First-principles data

crystal, symmetry, system, method, remark, result
one Se atom on free-standing graphene with a four-atom hole (one C and its three neighbours), -, -, rev-vdW-DF2 on r2SCAN+rVV10 geometries, barely checked against measurements; a lower site may be missing, "binding energy (at its deepest site, against the free atom, positive if bound) 3.52 eV"
Co, Fm3̄m, "interstitial N paired with Mn substituting for Co, separated by 3.07 Å, 3 host atoms adjacent to both, 6 Co around N, 108-site supercell", PBEsol on rescaled r2SCAN geometries, not checked against measurements, binding energy (positive if they attract) 0.033 eV
Mo, Im-3m, "F-F pair (F off-centre on a vacant Mo site), 108-site supercell, 2.52 Å apart, on lattice sites 4.46 Å apart, sharing 3 host neighbours, each F beside 5 Mo", r2SCAN, "this method missed its lab check on indium's pairs in Cu and Ag; may include binding to the vacancy beside F; the interaction reaches far, so further shells and periodic images may matter", binding energy (positive if they attract) 0.480 eV
one Ca atom on free-standing monolayer 1H-MoSe2 with two neighbouring empty Se columns, -, -, r2SCAN+rVV10, this method missed its lab check, "binding energy (at its deepest site, against the free atom, positive if bound) 4.77 eV; energy relative to the free atom (at the transition state for passing through) -3.53 eV; energy relative to bulk Ca (at its deepest site) -2.53 eV; energy relative to bulk Ca (at the transition state for passing through) -1.30 eV; energy relative to an adatom on the pristine sheet (at its deepest site) -3.34 eV; energy relative to an adatom on the pristine sheet (at the transition state for passing through) -2.11 eV"
Ru, P6₃/mmc, "interstitial O paired with Ta substituting for Ru, separated by 2.76 Å, 3 host atoms adjacent to both, 4 Ru around O, 96-site supercell", RPBE on rescaled r2SCAN geometries, not checked against measurements; may not be converged with the k-mesh, binding energy (positive if they attract) -0.028 eV
single Nb atom on free-standing monolayer 1H-WS₂ with a V_WS6 vacancy complex (one W and its six S neighbours missing), -, -, HSE06+rVV10 on r2SCAN+rVV10 geometries, the same calculation in r2SCAN+rVV10 missed its lab check; includes a lasting relaxation of the sheet; the empty opening is metastable, "binding energy (at its deepest site, against the free atom, positive if bound) 8.43 eV; energy relative to the free atom (at the transition state for passing through) -8.21 eV; energy relative to an adatom on the pristine sheet (at its deepest site) -6.33 eV; energy relative to an adatom on the pristine sheet (at the transition state for passing through) -6.11 eV"
Cu, Fm3̄m, "Mn-P complex formed by replacing two Cu atoms with one Mn and one P, 3.59 Å pair in a 108-site cell, parent sites 3.57 Å apart, 4 host atoms common to both first shells", PBEsol on rescaled r2SCAN geometries, the same calculation in r2SCAN missed its lab check on indium's pairs in Cu and Ag, binding energy (positive if they attract) -0.031 eV
single Cd atom on free-standing monolayer 1H-MoSe₂ with a V_MoSe6 vacancy complex (one Mo and its six Se neighbours missing), -, -, RPBE on r2SCAN+rVV10 geometries, the same calculation in r2SCAN+rVV10 missed its lab check; the empty opening is metastable, "binding energy (at its deepest site, against the free atom, positive if bound) 2.58 eV; energy relative to an adatom on the pristine sheet (at its deepest site) -2.73 eV"